Formula & System & Functional & Remark & Result \\
\hline
c-boron phosphide & Ba-for-B substitution ($\mathrm{Ba_{B}}$) & HSE06 hybrid DFT & a further charge may be stable; not checked against measurements & lower limit of the stable charge states -1 e \\
uncovered (110) surface of TiO$_{2}$ with the rutile structure & ordered monolayer of the carboxylic acid C7H5F9O2 (R-COOH → RCOO* + H*, R = 1H,1H,2H,2H-perfluorohexyl, H* on a surface anion) & r2SCAN+rVV10 on rev-vdW-DF2 geometries & not checked against measurements; sensitive to the slab's thickness; a small difference, which magnifies errors; at one density or more, protons moved, so the layer isn't quite the equation's product & differential reaction energy per molecule from 2.61 to 3.49 molecules/nm² (negative = favorable) -1.2 eV \\
monoclinic hafnia & complex of a Ti-for-Hf substitution and the F interstitial ($\mathrm{Ti_{Hf}}$–$\mathrm{F_{i}}$), charge -2, spin 1/2, about C1 symmetry, nucleus: Hf with 7 O at 2.04 to 2.25 Å, 3.47 Å from the atom with the most spin & PBEsol on HSE06 geometries & hardly checked against measurements for such a metal; the isotropic part lacks core polarization & isotropic component of the ¹⁷⁷Hf hyperfine tensor 6.12 MHz; ¹⁷⁷Hf dipolar HFC A$_{dip}$ (A∥ = A$_{iso}$ + 2A_dip) -0.12 MHz \\
gaseous NiF & name: nickel monofluoride & binary-encounter-Bethe (BEB) theory on G0W0 levels//ωB97X-D3(BJ) & not checked against measurements & total electron-impact ionization cross section at the peak 6.11 Å²; electron energy at which the ionization cross section peaks 118 eV \\
N_O-F complex near the a-HfO$_{2}$/a-In$_{2}$O$_{3}$ interface & within non-crystalline In$_{2}$O$_{3}$, 0.6 Å from interface no. 1 & HSE06 hybrid DFT & one site in one model; its depth differs with its charge; this method missed its lab check & 14N isotropic hyperfine interaction at the main spin-bearing atom, charge state +1 27.4 MHz \\
AlP (F-43m) with Cd on 6.25% of the Al sites (1.5×10²¹ cm⁻³) & periodic array of neutral dopants, at the undoped r2SCAN lattice, no spin-orbit coupling & TASK on r2SCAN geometries & not checked against measurements & change in VBM energy due to doping, with the host atom cores as reference 0.240 eV; unfolded spectral weight of the valence band maximum 77 %; atom-projected weight of Cd at the valence band edge E$_{V}$ 7.5 %; CBM energy of the doped crystal relative to the pristine CBM, after alignment at the host cores 0.121 eV; spectral weight retained by the conduction band edge 96 %; Cd contribution to the conduction band minimum 3.3 % \\
adsorbed NH$_{3}$ on Ru(10$\bar{1}$5) bearing 1.2 preadsorbed 2,3-dimethylbutadiene (dmbd) molecules per nm² & 1.69 nm² cell, dmbd: 2,3-dimethylbutadiene & r2SCAN+rVV10//rev-vdW-DF2 & the same calculation in rev-vdW-DF2 missed its lab check on clean surfaces; the clean surface's cell may differ in width & weakening of adsorption relative to the clean surface (positive if weaker) 0.15 eV \\
Si (silicon) & complex of a substitutional Zn dopant and the Co interstitial ($\mathrm{Zn_{Si}}$–$\mathrm{Co_{i}}$), charge 0, spin 1/2, about Cs symmetry, nucleus: Si with 4 Si at 2.34 to 2.36 Å, 4.8 Å from the atom with the most spin & DD-PBE0 on HSE06 geometries & the ground state is unsure; may be spin-contaminated & Voronoi atomic spin population ρ -0.029 electrons \\